formula & symmetry & method & calculated least direct gap [eV] \\
\hline
bismuth trifluoride & #194 & hybrid DFT (HSE06) & 6.80 \\